Calculated properties

crystal; space group; case; theory; result
orthorhombic Sr2La2O5 (001) surface; Cmce; 13.6 Å slab; r²SCAN+D3(BJ)-ATM; electron affinity 1.01 eV
Ta6CoC3S6; C2/m; neutral C vacancy (site 1 of 2), 32-atom cell; GGA-PBEsol; "density of states within about 0.4 eV of the Fermi level 0.431 states/eV per atom; spin polarisation near the Fermi level 1.36 %; net spin moment of the cell 0.620 μB; largest spin moment on one atom 0.314 μB"